First-principles data

## bare W(110), reaction Hf(NMe2)4 → C8H23HfN4* + H* (by C-H scission; Hf(NMe2)4 = tetrakis(dimethylamido)hafnium) at a full inhibitor layer of pyrrole (bound by pyrrole → C4H4N* + ½ H2; 4.7 per nm²), 1.48 nm² cell
r2SCAN+rVV10 results
remark: an unconfirmed saddle
C–H distance of the forming or breaking bond in the activated complex: 1.83 angstrom
H–W distance of the forming or breaking bond in the activated complex: 1.99 angstrom
C–W distance of the forming or breaking bond in the activated complex: 3.57 angstrom

## bare (111) face of copper, reaction Hf(NMe2)4 → C8H23HfN4* + H* (by C-H scission; Hf(NMe2)4 = tetrakis(dimethylamido)hafnium) at a full inhibitor layer of methanesulfonic acid (bound by MeSO3H → CH3SO3* + ½ H2; 5.4 per nm²), slab cell with a surface area of 1.48 nm²
r2SCAN+rVV10 results
remark: an inhibitor lifts off the surface, over an unknown barrier; an unconfirmed saddle; includes a rearrangement of the surface; the inhibitors move aside, over an unknown barrier; the reference layer relaxed to a lower form
C–H distance of the forming or breaking bond in the activated complex: 1.50 angstrom
H–Cu distance of the forming or breaking bond in the activated complex: 1.82 angstrom
C–Cu distance of the forming or breaking bond in the activated complex: 3.38 angstrom